PBE gives L12 Pt3Ga (Pm-3m) a ρ_calc of 17.75 g/cm^3, an E_hull (compound itself excluded from the hull) of 15 meV atom⁻¹, a cohesive energy E_c of 5.24 eV/atom and a Fermi-level density of states of 0.74 per eV per atom. r2SCAN+rVV10 gives trigonal Te₂TlY (P3̄m1) a ρ_calc of 6.56 g/cm^3, an E_hull (compound itself excluded from the hull) of 31 meV atom⁻¹ and a cohesive energy E_c of 4.14 eV/atom. In experiments on Te2TlY (α-NaFeO2 type, R-3m), the density is 6.49 g/cm³ (X-ray density). r²SCAN predicts that TiAl2 (I41/amd) has a ρ_calc of 3.59 g/cm^3, an E_hull (compound itself excluded from the hull) of -20 meV atom⁻¹, a cohesive energy E_c of 4.43 eV/atom and a Fermi-level density of states of 0.34 per eV per atom. As measured, it has a density of 3.512 g/cm³ (X-ray density). r²SCAN predicts that tetragonal Ga₄Ir₅Sn₂ (P4/mmm) has a ρ_calc of 13.24 g/cm^3, an E_hull (compound itself excluded from the hull) of 96 meV atom⁻¹, a cohesive energy E_c of 5.16 eV/atom and a Fermi-level density of states of 0.20 per eV per atom. PBEsol gives tetragonal Co₄HfMg₂Si₄ (I4/mmm) a ρ_calc of 6.36 g/cm^3 and a Fermi-level density of states of 0.21 per eV per atom. r²SCAN gives KVO2(OH)2 (Fdd2) a ρ_calc of 2.41 g/cm^3, an E_hull (compound itself excluded from the hull) of 18 meV atom⁻¹ and a cohesive energy E_c of 4.66 eV/atom. r²SCAN predicts that orthorhombic DyGe₂Ir (Immm) has a ρ_calc of 11.01 g/cm^3, an E_hull (compound itself excluded from the hull) of -29 meV atom⁻¹ and a Fermi-level density of states of 0.29 per eV per atom. r²SCAN gives tetragonal NOP (P4̄) a ρ_calc of 2.70 g/cm^3, an E_hull (compound itself excluded from the hull) of 106 meV atom⁻¹ and a cohesive energy E_c of 4.85 eV/atom. r2SCAN+rVV10 predicts that CuNiNb2Se6 (R3m) has a ρ_calc of 6.63 g/cm^3, an E_hull (compound itself excluded from the hull) of 65 meV atom⁻¹, a cohesive energy E_c of 4.57 eV/atom and a Fermi-level density of states of 0.30 per eV per atom. PBE gives CsPtPb4 (P4/nbm) a ρ_calc of 8.68 g/cm^3, an E_hull (compound itself excluded from the hull) of -3 meV atom⁻¹, a cohesive energy E_c of 3.20 eV/atom and a Fermi-level density of states of 0.63 per eV per atom. r²SCAN predicts that Cs2NaTbCl6 (Fm-3m) has a ρ_calc of 3.53 g/cm^3 and an E_hull (compound itself excluded from the hull) of -26 meV atom⁻¹. PBEsol gives tetragonal As₃Hf₂Si (P4̄m2) a ρ_calc of 9.57 g/cm^3 and a Fermi-level density of states of 0.29 per eV per atom. r2SCAN+rVV10 predicts that tetragonal Br₅ClSr₃ (P4/nmm) has a ρ_calc of 3.99 g/cm^3, an E_hull (compound itself excluded from the hull) of 34 meV atom⁻¹ and a cohesive energy E_c of 4.10 eV/atom. r²SCAN gives L21 MgNi₂Sn a ρ_calc of 7.58 g/cm^3, an E_hull (compound itself excluded from the hull) of 14 meV atom⁻¹, a cohesive energy E_c of 3.80 eV/atom and a Fermi-level density of states of 0.48 per eV per atom. r²SCAN predicts that delafossite CuAlO2 (R-3m) has a ρ_calc of 5.14 g/cm^3, an E_hull (compound itself excluded from the hull) of -30 meV atom⁻¹ and a cohesive energy E_c of 5.58 eV/atom. When CuAlO2 (R-3m) is measured, the density is 5.104 g/cm³ (rhombohedral, X-ray). r²SCAN gives monoclinic FeNi₂Se₄ (C2/m) a ρ_calc of 6.50 g/cm^3, an E_hull (compound itself excluded from the hull) of 44 meV atom⁻¹, a cohesive energy E_c of 3.78 eV/atom and a Fermi-level density of states of 0.44 per eV per atom. r²SCAN gives tetragonal In₄KNi (P4/nbm) a ρ_calc of 5.48 g/cm^3, a cohesive energy E_c of 2.62 eV/atom and a Fermi-level density of states of 0.46 per eV per atom. r²SCAN predicts that tetragonal Dy₂MoO₈Si (I4̄m2) has a ρ_calc of 6.06 g/cm^3 and an E_hull (compound itself excluded from the hull) of 36 meV atom⁻¹. r²SCAN gives rhombohedral Al₂Nb₂O₁₅Re₂ (R3̄m) a ρ_calc of 3.88 g/cm^3 and a cohesive energy E_c of 6.13 eV/atom. r²SCAN gives triclinic B₄RuS₄ (P1) a ρ_calc of 4.18 g/cm^3 and a cohesive energy E_c of 4.95 eV/atom. PBE gives orthorhombic AsLuTe (Cmcm) a ρ_calc of 7.08 g/cm^3, an E_hull (compound itself excluded from the hull) of 58 meV atom⁻¹, a cohesive energy E_c of 4.19 eV/atom and a Fermi-level density of states of 0.31 per eV per atom. r2SCAN+rVV10 gives HgSnCl6 (P312) a ρ_calc of 4.48 g/cm^3, an E_hull (compound itself excluded from the hull) of 31 meV atom⁻¹ and a cohesive energy E_c of 2.54 eV/atom. r2SCAN+D4 predicts that tungstenite (S₂W) (P6₃/mmc) has a ρ_calc of 7.53 g/cm^3 and an E_hull (compound itself excluded from the hull) of -921 meV atom⁻¹. In experiments on it, the density is 7.5 g/cm³ (tungstenite, hexagonal, 283 K). r2SCAN+rVV10 gives cubic LaNi₄Pb (F4̄3m) a ρ_calc of 10.38 g/cm^3, an E_hull (compound itself excluded from the hull) of 138 meV atom⁻¹, a cohesive energy E_c of 4.64 eV/atom and a Fermi-level density of states of 0.84 per eV per atom. r²SCAN gives monoclinic Cu₂Ni₅ (C2/m) a ρ_calc of 9.28 g/cm^3, an E_hull (compound itself excluded from the hull) of 33 meV atom⁻¹, a cohesive energy E_c of 4.40 eV/atom and a Fermi-level density of states of 0.94 per eV per atom. r2SCAN+rVV10 predicts that H-BLaO₃ has a ρ_calc of 5.18 g/cm^3, an E_hull (compound itself excluded from the hull) of 21 meV atom⁻¹ and a cohesive energy E_c of 7.18 eV/atom. As measured, BLaO3 (P21/m) has a density of 5.06 g/cm³ (high-temperature monoclinic, directly measured density). r²SCAN predicts that Cu5Ga3S7 (P1) has a ρ_calc of 4.59 g/cm^3, an E_hull (compound itself excluded from the hull) of 53 meV atom⁻¹ and a cohesive energy E_c of 3.81 eV/atom. r2SCAN+rVV10 predicts that tetragonal AlCuGeSe₄ (I4̄) has a ρ_calc of 4.88 g/cm^3, an E_hull (compound itself excluded from the hull) of -9 meV atom⁻¹ and a cohesive energy E_c of 3.81 eV/atom. In experiments on AlCuGeSe4 (tetragonal), the density is 4.76 g/cm³ (X-ray density). r2SCAN+rVV10 gives tetragonal As₄Be₄CaSr (P4/mmm) a ρ_calc of 4.33 g/cm^3, an E_hull (compound itself excluded from the hull) of 45 meV atom⁻¹ and a cohesive energy E_c of 3.91 eV/atom. r²SCAN predicts that orthorhombic AlCuTe₂ (Pmc2₁) has a ρ_calc of 5.24 g/cm^3, an E_hull (compound itself excluded from the hull) of 11 meV atom⁻¹ and a cohesive energy E_c of 3.42 eV/atom. In the lab, AlCuTe2 (chalcopyrite, I-42d) shows a density of 5.5 g/cm³. r2SCAN+rVV10 predicts that tetragonal Na₂P₅Rh₃Ru₃ (I4̄m2) has a ρ_calc of 6.94 g/cm^3, a cohesive energy E_c of 5.14 eV/atom and a Fermi-level density of states of 0.316 per eV per atom. r2SCAN+rVV10 gives orthorhombic Cl₂Mn (Pmmn) a ρ_calc of 3.08 g/cm^3 and a cohesive energy E_c of 3.65 eV/atom. Experimentally, Cl2Mn (R-3m) has a cohesive energy of 3.5 eV per atom (heats of formation). Experimentally, Cl2Mn (scacchite, R-3m) has a density of 3 g/cm³ (X-ray cell).